compound & symmetry & system & experimental value & theory & calculated band gap [eV] \\
\hline
rhombohedral In$_2$SeS & R3m & P = 6 GPa & - & GW (G0W0@PBEsol) & 1.44 \\
6H-ZnSe & - & - & ZnSe (zincblende, F-43m): band gap 2.82 eV (direct) & r2SCAN & 1.97 \\
tetragonal In$_2$PAs & P-4m2 & -2% (100) biaxial strain & - & B3PW91 & 1.28 \\
cubic Na$_3$GaF$_6$ & Fm-3m & lattice parameters set to Na$_3$InF$_6$ values & - & HSE06 & 7.26 \\